Crystal	Space group	System	Method	V/N [Å3/atom]
Sc3In2N5	C2/m	-0.5% uniaxial strain along [001]	MACE-MPA-0 (machine-learned potential)	12.0